DFT results

H adsorbed on the Al/Rh-terminated (110) surface of RhAl with 9.9 preadsorbed F atoms per nm², 1.01 nm² cell | rev-vdW-DF2 (remark: the surface itself rearranges; the layer has a lower arrangement that the search missed; the search may have missed a lower arrangement of the layer; may include a further rebuilding of the surface) | shortest H–Rh bond length between adsorbate and surface 1.62 Å | shortest H–Al bond length between adsorbate and surface 2.02 Å